First-principles data

At the SCAN0 level, Ag2AlGaS4 (I-4) (1/1 SL) shows a theoretical energy band gap of 3.65 eV.